{"compound": "Ti3Pd4", "space_group": "I4/mmm", "method": "DFT (PBEsol)", "lowest zone-center optical phonon frequency (negative if imaginary) [cm⁻¹]": 81.20}
{"compound": "Co₅Mn₃", "space_group": "#25", "method": "MACE-MPA-0 (machine-learned potential)", "lowest zone-center optical phonon frequency (negative if imaginary) [cm⁻¹]": 105.0}